Calculated properties

[DFT-PBEsol] Si substituting for Co at the (112)[1-10] Σ3 symmetric tilt grain boundary in fluorite-type CoSi2, antisite coverage of 1 atom per 1.04 nm² (remark: not checked against measurements): minimum segregation energy over all sites, relative to a substitutional site in bulk CoSi2 (negative if bound) = -0.52 eV
[DFT-r2SCAN] Ti substituting for Co at the coincidence interface of Si-terminated CoSi2(111) with Ta-terminated WC-type TaN(0001), 1 solute per 0.86 nm², 7:12 surface unit cell match, twist angle 10.9°, TaN strain -2.2% and -2.2% (remark: not checked against measurements; an idealized interface, with no sites tried inside the TaN): minimum segregation energy over all sites, relative to a substitutional site in bulk CoSi2 (negative if bound) = -0.83 eV